Computed values

| crystal | space group | case | functional | result |
|---|---|---|---|---|
| ThMn12-type Be12Ti | - | - | DFT-PBE | density of states within about 0.4 eV of the Fermi level 0.207 states/eV per atom |
| HfTiMo2 | P2/m | at 4.5 GPa | DFT-PBEsol | longest distance from Hf to its first shell of neighbours 3.197 Å; change in volume -2.362 % |
| Ge3Hf3N8 | P-6 | -3% biaxial strain in the (0001) plane | DFT-r2SCAN | volume 14 Å³ per atom |
| NiAg11Sn3Sb | Pm | -2% biaxial strain in the (100) plane | DFT-PBEsol | volume 18 Å³ per atom |
| AgO4I | I-42m | - | revPBE+D3(BJ) | shear modulus (Hill average) 7.00 GPa; Young's modulus (Hill average) 19.70 GPa; elastic constant C11 48.68 GPa; elastic constant C12 46.89 GPa; elastic constant C13 24.24 GPa |
| MnP-type iron(III) phosphide | - | +1.12% shear strain between [010] and [001] | PET-OMat-S (machine-learned potential) | energy relative to the unstrained cell 0.690 meV/atom; shear stress 1.752 GPa |
| SnSi3C2Ge2 | P3m1 | - | GFN1-xTB (tight binding) | volume 18 Å³ per atom |
| Ti2SiGeO8 | Immm | +1.5% biaxial strain in the (001) plane | DFT-PBEsol | volume 10 Å³ per atom |